r2SCAN gives NaCrSi2O6 pyroxene a cohesive energy of 5.87 eV per atom.

revPBE+D3 predicts that monoclinic Na7Co2O6 [C2/c, no. 15] has an energy of formation of -1.3 eV/atom.